- BiCuMo2O8 (P1): DFT-r2SCAN electron density of states mass 2.6 m_e, effective density of conduction states at 300 K 1e+20 per cm³, distance to the next conduction band 0.35 eV, hole mass 4.9 m_e, hole density of states mass 7.6 m_e, effective density of valence states at 300 K 5.3e+20 per cm³